Calculated properties

hybrid DFT (HSE06) predicts that the point defect Fe(B) in monoclinic Al7BN8 in Cm, no. 8 (an ordered alloy) has a nearest-neighbour distance dNN of Fe (neighbour: N), charge -3 of 2.06 Å and an off-centre displacement of the Fe atom at charge -3 of 0.09 Å.